Calculated properties

crystal & symmetry & functional & bulk modulus [GPa] \\
\hline
K$_4$TeO$_4$ & P$\bar{1}$ & r²SCAN & 31 \\